First-principles data

Within HSE06 on r2SCAN geometries, a Zn atom (bonded to 4 O; to 5 O without the defect; 2.46 Å from the defect) at an O vacancy (charge 0; the missing O was bonded to 1 In, 1 Ga and 2 Zn; nearest metals Ga at 1.5 Å, In at 1.9 Å, Zn at 2.4 Å, Zn at 2.5 Å and Zn at 3.6 Å) in a-InGaZnO4 at a low density of 5.24 g/cm³ (remark: such values missed their lab check; a learned potential made the glass) is found to have a C_Q(⁶⁷Zn) of -8.0 MHz.